Simulation summary

DD-r2SCAN predicts that a S atom occupying an O lattice site in beta-Ga2O3 (#12) (on the O site with 3 Ga neighbours at a mean 1.91 Å, net spin 1 μB at charge +1 and 0 μB at charge 0) (remark: one charge is never the lowest (negative U); the host also self-traps holes; such values missed their lab check) has a vertical emission energy if radiative (hole capture at charge 0) of 0.73 eV and a vertical photoionization energy (hole release from charge +1) of 2.84 eV.
HISS gives a Cu atom occupying an Al lattice site in α-Al2O3 (net spin 1 μB at charge +1 and 2 μB at charge 0) (remark: such values missed their lab check) a vertical emission energy if radiative (electron capture at charge +1) of 7.87 eV and a vertical photoionization energy (hole release from charge +1) of 1.58 eV.
DD-r2SCAN gives a pair made of an Y atom occupying a Zr lattice site and an O vacancy in HfZrO4 (#7) (on the O site with 1 Hf + 2 Zr neighbours at a mean 2.11 Å, net spin 0 μB at charge +1 and 1 μB at charge 0) (remark: such values missed their lab check) a vertical emission energy if radiative (electron capture at charge +1) of 0.90 eV and a vertical photoionization energy (electron release from charge 0) of 3.31 eV.
HISS predicts that a pair made of a W atom occupying a Hf lattice site and a Hf vacancy in monoclinic HfO2 (net spin 0 μB at charge -2 and 1 μB at charge -3) (remark: the host also self-traps holes; such values missed their lab check) has a vertical emission energy if radiative (hole capture at charge -3) of 3.29 eV and a vertical photoionization energy (hole release from charge -2) of 5.39 eV.
HISS predicts that a F atom occupying an O lattice site in hexagonal La2O3 (#164) (on the O site with 6 La neighbours at a mean 2.73 Å, net spin 0 μB at charge +1 and 1 μB at charge 0) (remark: the host also self-traps holes; such values missed their lab check) has a vertical emission energy if radiative (hole capture at charge 0) of 4.59 eV.
hybrid DFT (HSE06) predicts that a pair made of a Ge atom occupying a Si lattice site and a Na interstitial defect in alpha-quartz SiO2 (#154) (net spin 1 μB at charge 0 and 0 μB at charge -1, in a metastable form at charge 0) (remark: it has rearranged away from the named sites; one charge is never the lowest (negative U); such energies were too low in their lab check) has a vertical emission energy if radiative (electron capture at charge 0) of 2.40 eV, a vertical photoionization energy (electron release from charge -1) of 5.14 eV, a vertical emission energy if radiative (hole capture at charge -1) of 2.68 eV and a vertical photoionization energy (hole release from charge 0) of 5.42 eV.
DFT (r2SCAN) predicts that a pair made of a Si atom occupying an Al lattice site and an Al vacancy in wurtzite AlN (net spin 1 μB at charge -1 and 0 μB at charge -2, in a metastable form at charge -1) (remark: such energies were too low in their lab check) has a vertical emission energy if radiative (electron capture at charge -1) of 2.30 eV, a vertical photoionization energy (electron release from charge -2) of 3.50 eV, a vertical emission energy if radiative (hole capture at charge -2) of 1.40 eV and a vertical photoionization energy (hole release from charge -1) of 2.61 eV.
HISS predicts that substitutional N in cubic C (#227) (net spin 1 μB at charge 0 and 0 μB at charge -1) (remark: such values missed their lab check) has a vertical emission energy if radiative (electron capture at charge 0) of 0.54 eV, a vertical photoionization energy (electron release from charge -1) of 1.26 eV, a vertical emission energy if radiative (hole capture at charge -1) of 4.76 eV and a vertical photoionization energy (hole release from charge 0) of 5.48 eV.
hybrid DFT (HSE06) predicts that a Ru atom occupying a Si lattice site in 4H-SiC (on the hexagonal site of Si, net spin 0 μB at charge 0 and 1 μB at charge -1) (remark: such energies were too low in their lab check) has a vertical emission energy if radiative (electron capture at charge 0) of 0.15 eV, a vertical photoionization energy (electron release from charge -1) of 0.72 eV, a vertical emission energy if radiative (hole capture at charge -1) of 2.42 eV and a vertical photoionization energy (hole release from charge 0) of 2.99 eV.
HISS predicts that a pair made of a Mg atom occupying a Zn lattice site and a Zn vacancy in monoclinic InGaZnO4 (#10) (with its cations ordered, net spin 1 μB at charge -1 and 0 μB at charge -2) (remark: one charge is never the lowest (negative U); such values missed their lab check) has a vertical emission energy if radiative (electron capture at charge -1) of 0.72 eV, a vertical photoionization energy (electron release from charge -2) of 3.72 eV, a vertical emission energy if radiative (hole capture at charge -2) of 0.33 eV and a vertical photoionization energy (hole release from charge -1) of 3.32 eV.
hybrid DFT (HSE06) predicts that a pair made of substitutional N and substitutional Sn in diamond cubic Si (net spin 0 μB at charge +1 and 1 μB at charge 0) (remark: such energies were too low in their lab check) has a vertical emission energy if radiative (electron capture at charge +1) of 0.33 eV, a vertical photoionization energy (electron release from charge 0) of 0.78 eV, a vertical emission energy if radiative (hole capture at charge 0) of 0.37 eV and a vertical photoionization energy (hole release from charge +1) of 0.81 eV.
hybrid DFT (HSE06) predicts that Re on Sn's site in rutile SnO2 (P42/mnm) (net spin 0 μB at charge +3 and 1 μB at charge +2) (remark: such energies were too low in their lab check) has a vertical emission energy if radiative (electron capture at charge +3) of 1.50 eV and a vertical photoionization energy (hole release from charge +3) of 1.36 eV.